orthorhombic KCNS, +3% uniaxial strain along [100], other dimensions held by DFT-PBEsol -> strain energy Es 1.413 meV atom⁻¹, uniaxial stress σ (positive in tension) 0.846 GPa
TiMnPtZn [I-4m2] by DFT-PBEsol -> net magnetic moment μ 0.00 μB per atom
borazine (BNH2), at 1.5 GPa by PET-MAD-S 1.6+D3(BJ) (machine-learned potential) -> lowest zone-center optical phonon frequency (negative if imaginary) 60.33 1/cm
Hg5ZnSe5Te [P3, #143], +1% biaxial strain in the (0001) plane by Stillinger-Weber (force field) -> cell volume per atom 28.3 Å³ per atom